compound  space group  functional  formation energy [eV atom⁻¹]
Ga3BNSb3  Amm2  DFT (PBEsol)  0.12